Simulation summary

[DFT (r2SCAN)] H4 N2 Zn1 in I-43m, no. 217: total magnetic moment per atom = 0.00 μB per atom
[DFT (r2SCAN)] Ag1 N6 W4 in Pmm2, no. 25: total magnetic moment per atom = 0.00 μB per atom
[r2SCAN+rVV10] Ag1 As2 La1 Mg1 in P3m1, no. 156: total magnetic moment per atom = 0.00 μB per atom
[DFT (r2SCAN)] Mo2 O5 Tl1 in C2/m, no. 12: total magnetic moment per atom = 0.00 μB per atom
[r2SCANh] Ag16 Ge8 Hg8 Pd1 S31 in P1, no. 1: total magnetic moment per atom = 0.00 μB per atom
[DFT (r2SCAN)] ThTi2O6 in C2/m: total magnetic moment per atom = 0.00 μB per atom
[r2SCAN+rVV10] O3 Ta1 Tl1 in Pm-3m, no. 221: total magnetic moment per atom = 0.00 μB per atom
[DFT (r2SCAN)] Au3 N9 Ti10 in P-3m1, no. 164: total magnetic moment per atom = 0.00 μB per atom
[DFT (r2SCAN)] skutterudite Sn3Ir2S3 in R-3, no. 148: total magnetic moment per atom = 0.00 μB per atom
[DFT (r2SCAN)] calcium magnesium nitride (CaMg2N2) in P-3m1, no. 164: total magnetic moment per atom = 0.00 μB per atom
[DFT (r2SCAN)] Ag1 Ba1 Se3 Y1 in Cmcm, no. 63: total magnetic moment per atom = 0.00 μB per atom
[DFT (r2SCAN)] C15 ZrMo2: total magnetic moment per atom = 0.00 μB per atom
[DFT (r2SCAN)] copper(I) vanadate (Cu3VO4) in C2/c, no. 15: total magnetic moment per atom = 0.00 μB per atom
[DFT (r2SCAN)] O2 P6 Sr11 in Ibam, no. 72: total magnetic moment per atom = 0.00 μB per atom
[DFT (r2SCAN)] NiAl3 in Pnma: total magnetic moment per atom = 0.00 μB per atom
[r2SCAN+rVV10] As1 Ga3 S3 in P222_1, no. 17: total magnetic moment per atom = 0.00 μB per atom